Simulation summary

formula  space group  method  effective hole mass parallel to b [mₑ]  hole effective mass at 2° from the a axis [mₑ]
Cs3VO3S  P21/m  r2SCAN+rVV10  4.9  11